DFT-HSE06 run on Ga23Ge2As11P12 (space group P3m1), no spin finished: volume = 21.7 Å³ per atom
DFT-HSE06 run on Gd2O5 (space group C2/m) finished: calculated least direct gap = 2.42 eV